Computed values

The (100) surface of ScZr2In3 in Cmmm (13.2 Å film) was studied in r2SCAN-L, where its E_vac − EF equals 3.79 eV. Y substituting for Zr (next to 4 Hf and 8 Zr) in MgHfZr6 in P4/mmm (1 in 24) was studied in DFT-HSE06, where its density of states within about 0.4 eV of the Fermi energy equals 0.941 states/eV per atom. The (010) surface of imiterite (Ag2HgS2) in P21/c (11.8 Å film) was studied in DFT-r2SCAN, where its E_vac − E_CBM equals 4.65 eV. Within PET-OMAD-S (machine-learned potential), Ti3HfC3N in R3m, rhombohedral is found to have an E_form of -1.21 eV/atom. Within r2SCAN+D3(BJ)-ATM, Zn5Ir2La5(100) in C2/m, monoclinic (17.2 Å thick film) is found to have a density of states within about 0.2 eV of the Fermi energy of 0.822 states/eV per atom. The (010) surface of CoPTe in P21/c (14.4 Å film) was studied in DFT-PBEsol, where its surface energy per unit area equals 1.23 J m⁻². Pt_Al^{0} (site 4 of 4) in Al4Pt2WTi in Pmm2, orthorhombic (32-atom supercell) was studied in DFT-HSE06, where its density of states within about 0.4 eV of the Fermi energy equals 0.448 states/eV per atom. Within DFT-PBEsol, Al2Nb3ZrC2 in P3m1, trigonal (remark: without LO-TO splitting) is found to have a top zone-centre optical mode of 646 cm-1. V_Mo^{0} (site 3 of 3) in Mo3TiS6Se2 in Pm, monoclinic (24-atom supercell, elemental reference states) was studied in rVV10 (remark: doubtful: the cell, or its vacuum, may be too small for this result), where its defect formation energy equals 5.28 eV. Within DFT-PBEsol, WNbB(001) in Cmcm, orthorhombic (7.9 Å thick film) is found to have an E_vac − EF of 3.96 eV. Within DFT-PBEsol, Ni4La3Si2(010) in C2/m, monoclinic (4.0 Å thick film) is found to have a density of states within about 0.2 eV of the Fermi energy of 0.859 states/eV per atom. Within DFT-HSE06, Cd_Mg in MgYbSi in Pnma, orthorhombic (substituted fraction x = 1/8) is found to have a density of states within about 0.4 eV of the Fermi energy of 0.121 states/eV per atom. Within DFT-r2SCAN, Ti3In in Fm-3m is found to have a density of states within about 0.4 eV of the Fermi energy of 0.870 states/eV per atom, a spin polarization ratio near the Fermi energy of -22.17 % and a maximum site-projected spin moment of 1.603 μB. Mo3TaS4Se4 in P1, triclinic was studied in r2SCAN+D3(BJ), where its lattice parameter a equals 3.279 Å, its b equals 5.674 Å and its cell length c equals 13.06 Å. Within rVV10, Bi_Pb in NbTiPb2O6 in Fm-3m, cubic (substituted fraction x = 1/8) is found to have a density of states within about 0.4 eV of the Fermi energy of 0.357 states/eV per atom. Within PET-MAD-S 1.6 (machine-learned potential), La_Y (17-fold site) in Ga8Ag3Y3 in C2/m, monoclinic (substituted fraction x = 1/6) is found to have a substitution energy of -0.01 eV. Within SOGGA, Mn_Au^{0} (site 1 of 4) in AgAu9Mn2 in P4/mmm, tetragonal (24-atom supercell) (remark: not the ground state) is found to have a density of states within about 0.4 eV of the Fermi energy of 0.438 states/eV per atom, a spin polarization ratio near the Fermi energy of -33.37 %, a cell spin magnetic moment of 22.36 μB and a maximum site-projected spin moment of 4.118 μB. The (11-20) surface of CsInVCl6 in P312 (9.8 Å film) was studied in PBEsol+SOC (remark: not the ground state; doubtful: the cells may differ in a second way, such as a distortion that only some of them made, so their differences needn't come from the stated change), where its net magnetic moment μ equals 0.26 μB per atom. Within PBEsol+SOC, Ga2Fe3(11-20) in R-3m, rhombohedral (4.0 Å thick film) is found to have a density of states within about 0.2 eV of the Fermi energy of 0.901 states/eV per atom, a maximum site-projected spin moment of 2.540 μB and a maximum absolute local orbital moment of 0.082 μB. tungstic oxide in P6_3cm, hexagonal was studied in HSE12, where its calculated max. energy gap near EF equals 3.617 eV and its calculated ε(lowest unoccupied) − ε(highest occupied) equals 3.617 eV. When WO3 (P21/c) is measured, the band gap is 2.6 eV (n-type). Ag_Sb (3-fold site) in Sb4Te3 in R-3m, rhombohedral (substituted fraction x = 1/16) was studied in DFT-HSE06 (remark: doubtful: it includes the strain energy of another functional's geometry), where its substitution energy equals 1.24 eV. In4Eu(110) in C2/m, monoclinic (8.8 Å thick film) was studied in DFT-PBEsol, where its spin polarization ratio near the Fermi energy equals 38.99 % and its maximum site-projected spin moment equals 6.929 μB. Within WC, InGaSSe in P2/m is found to have a calculated max. energy gap near EF of 1.218 eV and a calculated ε(lowest unoccupied) − ε(highest occupied) of 1.218 eV. La6SbTe3S2(010) in C2/m, monoclinic (13.0 Å thick film) was studied in DFT-r2SCAN, where its density of states within about 0.2 eV of the Fermi energy equals 0.530 states/eV per atom. Within DFT-HSE06, ordered Hf0.5Zr0.5Ga(110) in I4_1md, tetragonal (8.1 Å thick film) (remark: doubtful: it includes the strain energy of another functional's geometry) is found to have a surface energy per unit area of 1.82 J m⁻². ZrTa8Nb2 in C2/m was studied in PET-MAD-S 1.6 (machine-learned potential), where its B0 equals 122 GPa. Within DFT-r2SCAN, V2Sr3AsO7 in Cm, monoclinic (mid pair) is found to have a shortest As···As pair distance d_min of 3.742 Å. Within DFT-r2SCAN, Ir6ScSi4 in P-6m2, hexagonal is found to have a density of states within about 0.4 eV of the Fermi energy of 0.319 states/eV per atom. Within DFT-HSE06, Al_Sn (site 2 of 3) in Sn6Nb6Ca in P6/mmm, hexagonal (substituted fraction x = 1/18) is found to have a substitution energy of 0.49 eV. Within r2SCAN+rVV10, Nb2Mo3 in R-3m is found to have an E_form of -0.12 eV/atom. Hg_Tl in Tl2AgScF6 in I4/m, tetragonal (substituted fraction x = 1/6) was studied in DFT-PBEsol (remark: doubtful: the moment doesn't fit the electron count, so bands are partly filled on this k-mesh), where its cell spin magnetic moment equals 0.889 μB and its maximum site-projected spin moment equals 0.359 μB. V7Nb7Ta7C12P2 in P1, triclinic (mid pair) was studied in HSE12s+SOC, where its density of states within about 0.4 eV of the Fermi energy equals 0.389 states/eV per atom.